{"compound": "rhombohedral Cd4Zn3S5Te2", "space_group": "R3m", "system": "neutral missing S atom (site 1 of 5), 42-atom supercell, elemental reference states", "method": "PBEsol", "formation energy E_f [eV]": 2.47}
{"compound": "hexagonal Ti2NAs", "space_group": "P63/mmc", "system": "neutral missing Ti atom, 32-atom supercell, elemental reference states", "method": "PBEsol", "formation energy E_f [eV]": 3.69}
{"compound": "trigonal ordered Sn0.25Si0.25Ge0.5", "space_group": "P3m1", "system": "neutral Ge antisite on the Si site (next to 1 Ge and 3 Si), 32-atom supercell, elemental reference states", "method": "PBEsol", "formation energy E_f [eV]": -0.10}
{"compound": "tetragonal La2Pt3InSi4", "space_group": "P-4m2", "system": "neutral Pt antisite on the Si site (site 2 of 3), 30-atom supercell, elemental reference states", "method": "r2SCAN+D3(BJ)", "remark": "doubtful: it includes the strain energy of another functional's geometry", "formation energy E_f [eV]": 1.08}
{"compound": "C15 ZrCr2", "space_group": "Fd-3m", "system": "neutral Zr antisite on the Cr site, supercell of 24 atoms, under chromium-rich conditions", "method": "WC", "remark": "doubtful: it includes the strain energy of another functional's geometry", "formation energy E_f [eV]": 1.27}
{"compound": "monoclinic Pt3Pd4Au", "space_group": "C2/m", "system": "neutral missing Pt atom (next to 8 Pd and 4 Pt), 32-atom supercell, elemental reference states", "method": "HSE06", "remark": "doubtful: it includes the strain energy of another functional's geometry", "formation energy E_f [eV]": 1.38}
{"compound": "rhombohedral B5PAs3Sb", "space_group": "R3m", "system": "neutral B antisite on the As site (site 3 of 3), 40-atom supercell, elemental reference states", "method": "r2SCAN", "remark": "doubtful", "formation energy E_f [eV]": 2.48}
{"compound": "TiPd3Zn2", "space_group": "P4/mmm", "system": "neutral Pd vacancy (next to 4 Pd and 8 Zn), 24-atom cell, from the pure elements", "method": "PBEsol", "formation energy E_f [eV]": 1.61}